Simulation summary

At the DFT (LDA) level, Be2Zn2TeS3 (space group Pm) shows a computed energy band gap of 1.85 eV.
At the DFT-PBEsol level, intermetallic IrCu3 (space group Pm-3m) shows a computed energy band gap of 0.00 eV.
According to DFT-HSE06, LaZrN2I (space group P2_1/m) (pressurized to 2 GPa) has a computed energy band gap of 2.86 eV.
According to optB86b-vdW, intermetallic Nb2RuMo4 (space group R3m) has a computed energy band gap of 0.00 eV.
At the DFT-HSE06 level, K2LiIrBr6 (space group P-3m1) shows a computed energy band gap of 3.04 eV.
At the PBEsol+SOC level, intermetallic HgHfPd (space group P4/nmm) shows a computed energy band gap of 0.00 eV.
According to HSEsol, intermetallic Ta2CrIr (space group P4/mmm) has a computed energy band gap of 0.00 eV.
According to r²SCANh, magnesium hafnium oxide (Mg2HfO4) (space group C2/m) has a computed energy band gap of 5.33 eV.
According to DFT-HSE06, intermetallic Mg9InAl2 (space group P4/mmm) has a computed energy band gap of 0.00 eV.
At the DFT-r2SCAN level, Cs4TeSe (space group P4/mmm) shows a computed energy band gap of 2.11 eV.
At the WC level, lithium iron silicide (LiFe2Si) (space group Fm-3m) shows a computed energy band gap of 0.00 eV.
According to DFT-HSE06, BeCdGeS3O (space group P1) ((010) biaxial strain, ε∥ = +2%, ε⊥ = 0) has a computed energy band gap of 2.81 eV.